Calculations on the (010) InSc₂N₃ surface in Immm (film 9.1 angstroms in thickness) with DFT-LDA yield a calculated minimum direct energy gap of 1.283 eV.